compound, case, method, remark, ⁷¹Ga quadrupolar coupling constant C_Q [MHz], EFG asymmetry parameter η
amorphous InGaZnO4 (cooled at 3 K/ps), "Ga atom (with a share of the trapped electrons; neighbours O at 1.87, 1.93 and 1.98 Å; nearest metal Zn at 2.39 Å; 4.47 Å from the defect) at interstitial H (charge -1; as a hydroxyl; nearest metals Ga at 2.4 Å, Zn at 2.5 Å, Zn at 2.6 Å, In at 2.7 Å and In at 2.8 Å)", LAK on r²SCAN geometries, "such values missed their lab check; a learned potential made the glass; metals trap two of the electrons, and in HSE06 such forms are almost never as stable as charge +1; includes a lasting rearrangement of the glass", -22.7, 0.65